Relaxed structures from a DFT study of the gas-phase protolysis TaH3Cp2 + CH3CH2OH → TaH3(CH3CH2O)Cp + CpH

They can include metastable forms and fragments. Learned potentials proposed many of the starting structures.

A free molecule (7 C, 13 H, 1 O and 1 Ta atoms, singlet), relaxed in ωB97X-D3(BJ):
22
pbc="F F F"
Ta 0.262 -0.012 -0.417
C 0.119 1.988 2.944
H 0.52 1.041 3.338
H 0.929 2.51 2.412
H -0.205 2.613 3.792
C -1.047 1.723 2.007
H -1.867 1.207 2.536
H -1.452 2.669 1.608
O -0.647 0.923 0.919
C 1.074 -1.489 -2.194
H 2.085 -1.405 -2.587
C 0.669 -2.301 -1.099
H 1.314 -2.953 -0.515
C -0.724 -2.107 -0.902
H -1.333 -2.576 -0.128
C -1.182 -1.181 -1.883
H -2.204 -0.815 -1.993
C -0.071 -0.805 -2.684
H -0.092 -0.114 -3.523
H 0.456 1.332 -1.535
H 1.917 0.479 -0.731
H 1.479 -0.725 0.633
